DFT results

amorphous SiO2 surface carrying 4.1 × 10¹⁴ OH/cm², band of the O-H stretch of hydrogen-bonded OH bonded to Si (the lower in wavenumber of 2 such; one mode per cell) at the reacting site after the step O-H* + SiH3(NiPr2) → O-SiH3* + HNiPr2, 1.5 nm² cell
functional: r2SCAN+rVV10
remark: such values missed their lab check in r2SCAN+rVV10; one small patch, and a learned potential made the glass; the product may have lower forms; rough for a hydrogen-bonded group
0→1 transition wavenumber (Morse oscillator estimate): 3187 cm^-1

H-adatom defect on free-standing monolayer SnS in the puckered phase
functional: HSE
remark: not checked against measurements
E_f(q = 0), H2 gas reference: 1.41 eV

the reaction CHCCHCO* → CCCHCO* + H* on Ru(10-11)
functional: optB88-vdW//rev-vdW-DF2
remark: not checked against measurements
energy of reaction with all species adsorbed separately: 0.22 eV

single Ir atom on a suspended 1T-PtSe2 monolayer containing a single Pt vacancy, where it lands from above, in a periodic sheet of 47 atoms
functional: r2SCAN+rVV10
HOMO energy relative to the vacuum level on the atom's side: -5.27 eV
energy of the lowest unoccupied state referenced to the atom-side vacuum level: -4.64 eV

hydroxylated bixbyite In2O3(111) with 3.4×10¹⁴ cm⁻² bridging OH groups, reaction O-H* + Ti(OiPr)4 → O-Ti(OiPr)3* + iPrOH (first ligand exchange), 1.78 nm² cell
functional: ωB97M-V//r2SCAN+rVV10
remark: not checked against measurements
E_ads of the unreacted molecule (negative = bound): -2.45 eV
E(separated products) − E(separated reactants): -1.49 eV
reaction energy from separated reactants to separated products, best site found: -1.90 eV
energy of reaction from isolated reactants to adsorbed products, before any product desorbs: -2.98 eV
energy of desorption of the gaseous product: 1.49 eV

columbium (Nb) in Im-3m, no. 229, freestanding 2.97 nm thick membrane with (111) surface orientation, made, 31 atomic layers
functional: PBEsol on rescaled r2SCAN geometries
remark: not checked against measurements
energy ΔE above the bulk crystalline phase (T = 0 K): 0.196 eV per atom
effective surface energy γ_eff at 0 K (excess energy per nominal area): 2.61 J/m²

hafnium zirconate (HfZrO4) in Cmmm, no. 65, Mg(i)
functional: r2SCAN with HSE06 band edges + a polaron self-interaction correction
remark: a lower state may be missing; such peaks were too low in GaN
photoluminescence peak energy for radiative recombination of a valence-band hole with the defect in charge state +1: 3.83 eV

one Pd atom on free-standing monolayer 1H-MoTe2 with two Te vacancies, one in each face and as close as they can be
functional: RPBE on r2SCAN+rVV10 geometries
remark: the same calculation in r2SCAN+rVV10 missed its lab check
adsorption energy at the most stable site, relative to the isolated atom (positive = bound): 3.08 eV
energy at the top of the pass-through barrier, relative to the atom far from the sheet: -1.77 eV
energy at the global minimum site vs. adatom on the pristine sheet: -1.32 eV
energy of the penetration transition state referenced to the adatom on the pristine sheet: -0.01 eV

gallium zinc oxide (amorphous, 1 Ga per 1 Zn), O atom (bonded to 2 Ga and 1 Zn; 3.25 Å from the defect) at an O vacancy (charge 0; the missing O was bonded to 1 Ga and 3 Zn; nearest metals Ga at 1.6 Å, Zn at 1.8 Å, Zn at 2.5 Å, Zn at 2.7 Å and Ga at 3.6 Å)
functional: r²SCAN
remark: not checked against measurements; a learned potential made the glass; with the core hole its sign may differ
initial-state contribution to the O 1s binding energy shift from the average over O atoms in the defect-free film: -0.32 eV
defect-induced initial-state shift in the O 1s binding energy of the same atom: -0.01 eV

monoclinic hafnium(IV) oxide in P21/c, no. 14, Se(O), on the O site with 3 Hf neighbours at a mean 2.08 Å, net spin 0 μB at charge +6 and 1 μB at charge +5, in a metastable form at charge +5
functional: r²SCAN
remark: it has rearranged away from the named sites; one charge is never the lowest (negative U); an unsure charge correction; the host also self-traps holes; such energies were too low in their lab check
vertical absorption energy for exciting a valence band electron to the defect at charge +6: 2.38 eV

zinc-doped Hf0.5Zr0.5O2 in the polar Pca2_1 phase, Zn on 6.25% of cation sites with compensating V_O on 3.12% of O sites, stress-free, one quasi-random Hf15Zr15Zn2O62 cell
functional: r²SCAN
remark: not checked against measurements
mean high-frequency relative permittivity: 4.79

gas-phase reaction TiCl3(OEt) → TiCl2(OEt) + Cl
functional: PBE0-D3(BJ)
Ti-Cl internuclear distance to the outgoing ligand in the undissociated reactant: 2.190 angstrom
sum of Wiberg-Mayer bond orders to the leaving ligand: 0.99
relaxed force constant (1/compliance constant) of the scissile bond: 247 N/m
net charge on the dissociating ligand in the undissociated reactant from Bader analysis: -0.57 e
electronic dissociation energy to unrelaxed fragments: 426 kJ mol⁻¹

diamond cubic Si in Fd-3m, Pt on Si's site next to interstitial H, charge 0, spin 1/2, about Cs symmetry, nucleus: Si with 3 Si at 2.33 to 2.38 Å, 1 H at 2.35 Å and 1 Pt at 2.37 Å, 2.37 Å from the atom with the most spin, mean of 2 alike
functional: HSE
remark: the isotropic part lacks core polarization
²⁹Si HFC Axx (principal value of smallest magnitude): -37.5 MHz
²⁹Si A-tensor principal component of second-largest magnitude: -38.9 MHz
largest-magnitude principal value of the ²⁹Si hyperfine tensor: -98.6 MHz

gallium monoarsenide (GaAs) in F-43m, no. 216, Te substituting for As at the Ga core of a 90° Shockley partial, Burgers vector 1/6⟨112⟩, line along ⟨110⟩, glide plane (111), core structure: glide set, with the double-period reconstruction, one defect per 16.0 Å of line
functional: r²SCAN
remark: this method missed its lab check in Si; includes the potential of a charged line, which depends on the cell
Eb to the dislocation (Eb > 0 attractive), EF − E_VBM = 0.21 eV: 0.56 eV
Eb to the dislocation (Eb > 0 attractive), EF − E_VBM = 0.82 eV: 0.56 eV

hydroxylated α-Al2O3(0001), with 15.3 bridging OH per nm², C atom (in C5H5Mg; bonded to H, 2 C and Mg; one of 5 alike) of the adsorbed product of the step O-H* + MgCp2 → O-Mg(C5H5)* + CpH, coverage 0.73 per nm²
functional: PBEsol ΔSCF on r2SCAN+rVV10 geometries
remark: its lab check passed, but had no case like this; the product may have lower forms
C 1s XPS binding energy referred to the vacuum level of the surface before adsorption and calibrated to a single measured peak: 288.25 eV

h-boron nitride in P63/mmc, no. 194, Ce(B)
functional: HSE
remark: not checked against measurements
300 K emission peak width (FWHM) for capture of a CBM electron by the +1 charge state: 0.61 eV

uncovered (110) face of molybdenum, Cl atom (bonded to 3 Mo of the surface; one of 2 alike) of the adsorbed product of the step MoCl4* → MoCl3* + Cl* (earlier: MoCl5 dissociates at its bond to Cl), coverage 0.89 per nm²
functional: r2SCAN on r2SCAN+rVV10 geometries
remark: the product may have lower forms
ground-state q_Bader(Cl): -0.62 e
final-state Bader charge of Cl, including the core-hole charge: -0.10 e
Bader electron gain ΔN of the adsorbate in response to core ionization (overestimates the transferred charge): 0.57
range of initial-state Cl 2p3/2 core-level shifts among like atoms (max − min): 0.06 eV

AlN(10-10) passivated with NH2 on Al and H on N, one on each top-layer atom, reaction N-H* + SiH(NMe2)3 → N-SiH(NMe2)2* + HNMe2 (first ligand exchange), 0.93 nm² cell
functional: r2SCAN+rVV10
remark: not checked against measurements
E_ads of the unreacted molecule (negative = bound): -0.73 eV
reaction energy from separated reactants to separated products, best site found: -0.48 eV

Ga–As bond cleavage in Ga(OH)2(H2O)-AsH2 (a cluster model of GaAs) by OH⁻ in aqueous solution, 1 further explicit water, etchant at 1 mol/L, an alternative to the lowest path found, hydrolysis
functional: LC-ωPBE-D3(BJ)/SMD//B3LYP-D4
remark: this method missed its lab check; the metal has fewer neighbors than in many solids, so may react far more easily than its film; the metal may hold too few waters; with so few waters the separated reactants lie too high, so the etchant seems too reactive; ωB97M-V's barriers on metals are below measured ones
largest free energy barrier at 25 °C measured from the reactants or any preceding minimum: 107.9 kJ mol⁻¹

Cu(111) (bare) versus SiOCH, represented by methylated amorphous SiO2 with 2.8 Si–CH3 and 1.4 OH per nm², initial uptake of SiH2I2 after the inhibitor aniline (100 Pa; a layer with a one-molecule gap in each cell wherever it stays), precursor at 10 Pa
functional: transition-state theory on rev-vdW-DF2//r2SCAN+rVV10 (no better than guessing on published processes)
remark: this method missed its lab check on sticking probabilities; first steps on ideal surfaces, not a film's selectivity; one patch of a glass that a learned potential made; the slab may have a lower form; this approach missed its lab check on selectivity; uptake on SiOCH is rough
log10 uptake rate on Cu(111) minus log10 uptake rate on SiOCH at 250 °C: 10.0
log10 uptake rate on Cu(111) minus log10 uptake rate on SiOCH at 400 °C: 9.0
log10 uptake rate on Cu(111) minus log10 uptake rate on SiOCH at 550 °C: 8.4

Si,C-codoped wurtzite Al0.75Sc0.25N with 2.08% of the cation sites occupied by Si and 2.08% of the anion sites by C, stress-free, one quasi-random Al35Sc12SiCN47 cell, single domain
functional: r2SCAN+rVV10
remark: not checked against measurements
elastic modulus C11: 333 GPa
elastic modulus C12: 151 GPa
elastic modulus C13: 129 GPa
elastic modulus C33: 245 GPa
elastic modulus C44: 107 GPa

O-covered Ir(111) (0.25 ML, fcc sites, 2×2), Si atom (in C6H19N3Si; bonded to 3 N, and to O of the surface) of reacted SiH(NMe2)3 (rearranged), coverage 0.98 per nm²
functional: PBEsol ΔSCF on r2SCAN+rVV10 geometries
remark: not checked against measurements; other products may be lower; the hole is probably overscreened in this small cell
core-level Si 2p3/2 binding-energy shift (relative to Si bonded to H and 3 N in gaseous SiH(NMe2)3, after adding the adsorbate-free surface's work function): 1.49 eV

H-terminated Ge(100)-(2×1) (one H per dimer atom), etch step (*Ge)2(*GeH)GeH + HF(g) + H2O(g) → (*Ge)2GeHF + *GeH2 + H2O(g) (HF breaking the Ge-Ge dimer bond, with H2O as the proton's relay), 1.28 nm² cell
functional: r2SCAN+rVV10
change in surface-normal dipole per cell at the TS vs. the pre-reaction surface (outward positive): 0.15 e Å
Hirshfeld charge at the saddle point on the F atom taking part in the reaction: -0.15 e
Hirshfeld charge at the saddle point on the O atom taking part in the reaction: -0.13 e
Δμ⊥ per cell (outward positive, post-step minus pre-step surface, any gas product gone): -0.17 e Å

180° domain wall on the (11-20) plane in wurtzite Al0.917Sc0.042Y0.042N, the armchair inversion boundary, one random arrangement of 240 sites
functional: r2SCAN on r2SCAN+rVV10 geometries
remark: not checked against measurements
domain wall energy density: 240 mJ/m²
mean areal energy barrier for flat-wall motion over one step: 280 mJ/m²

NO* → N* + O* on Si-terminated Mo5Si3(110)
functional: rev-vdW-DF2
remark: this method missed its lab check
barrier height from the adsorbed reactant to the transition state: 0.33 eV

InGaZnO4 (amorphous, low density, 5.24 g/cm³), Ga atom (bonded to 4 O; 3.94 Å from the defect) (the higher in coupling of 2 such) at interstitial H (charge +1; as a hydroxyl; nearest metals Zn at 2.7 Å, Zn at 2.7 Å, Zn at 2.7 Å, Zn at 3.5 Å and In at 3.8 Å)
functional: r²SCAN
remark: such values missed their lab check; a learned potential made the glass
⁷¹Ga NMR quadrupolar coupling parameter C_Q: 10.7 MHz
asymmetry parameter η of the electric field gradient tensor: 0.81

the reaction Al(CH3CH(CH2)CH3)Br2* → Al(CH3CH(CH2)CH3)Br* + Br* on Al/Sc-terminated Al3Sc(111)
functional: rev-vdW-DF2
remark: this method puts whole depositions too far uphill
energy of reaction with all species adsorbed separately: -0.17 eV

aqueous conversion of [Zn(C4H4O6)(H2O)5] (octahedral, singlet, ligand bound by 1 carboxyl O, protonated at alcohol O ×2) to [Zn(C4H4O6)(H2O)4] (octahedral, singlet, ligand bound by 2 carboxyl O, protonated at alcohol O ×2), balanced by liquid water; ligand, in any protonation state: L-tartrate
functional: r2SCAN-D4/SMD//B3LYP-D4 with no outer waters
remark: not checked against measurements
standard Gibbs free energy change at 25 °C: 4.3 kJ mol⁻¹

ytterbium-doped ZrO2, monoclinic P21/c polymorph, 6.25% cation-site substitution, 1.56% of O sites vacant as compensation, stress-free, one quasi-random Zr30Yb2O63 cell
functional: LDA
average low-frequency dielectric constant at constant strain: 19.1
smallest principal value of εr^S (static): 15.8
intermediate principal component of the static permittivity tensor (clamped): 19.8
highest principal static relative permittivity at constant strain: 21.5

a-HfO2/a-InGaZn4O7 interface with a nearby oxygen vacancy, 4.0 Å into the amorphous InGaZn4O7 from interface 1, at a site bonded to 1 In + 3 Zn
functional: HSE
remark: one site in one model; this method missed its lab check
isotropic 115In hyperfine parameter at the most spin-polarized atom in charge state +1: 2426.1 MHz

amorphous Ta2O5 with 4.7 OH per nm², tetrakis(dimethylamido)hafnium adsorbed on a full inhibitor layer of butylphosphonic acid (bound by BuPO3H2 + OH* → PC4H10O3* + H2O; 4.7 per nm²), 1.27 nm² cell
functional: transition-state theory on ωB97M-V//r2SCAN+rVV10
remark: not checked against measurements; one patch of a glass that a learned potential made; the slab has a lower form; with estimated vibrations
log10 k_des (k_des in s⁻¹) for desorption of the intact molecule at 150 °C: 10.5
log10 k_des (k_des in s⁻¹) for desorption of the intact molecule at 250 °C: 12.2

elementary step MoCl5* + H* → MoCl4* + HCl* on β-Mo2N(001) with mixed Mo/N termination
functional: harmonic transition-state theory on rev-vdW-DF2
remark: this method missed its lab check on barriers; only an estimate, as no saddle converged; further bonds break past the saddle
log10 of the forward rate constant in s⁻¹ at 200 °C, per site at unit coverages: -4.3
log10 of the forward rate constant in s⁻¹ at 300 °C, per site at unit coverages: -0.9
log10 of the forward rate constant in s⁻¹ at 400 °C, per site at unit coverages: 1.4
log10 of the site-normalized backward rate constant in s⁻¹ at unit coverages, 300 °C: 7.1